Formula  Symmetry  Method  Result
orthorhombic Ca4Au3Ga  No. 25  r2SCAN meta-GGA  volume 25.4 Å³/atom
monoclinic Ba2GeSi  No. 11  r2SCAN meta-GGA  electrons per atom (filled shells, Ba 5p) 6.0; band centre from the Fermi level (filled shells, Ba 5p) -14.19 eV; electrons per atom (filled shells, Ge 4s) 1.6; band centre from the Fermi level (filled shells, Ge 4s) -8.33 eV; electrons per atom (filled shells, Ge 4p) 3.6; band centre from the Fermi level (filled shells, Ge 4p) -2.32 eV
cubic Ba3Ir4In4  No. 217  r2SCAN meta-GGA  calculated band gap with spin-orbit coupling 0.00 eV
orthorhombic Sc4Bi3Te  No. 65  r2SCAN+rVV10  reflectance (450 nm) 44 %; reflectance (550 nm) 43 %; reflectance (633 nm) 42 %; reflectance (650 nm) 41 %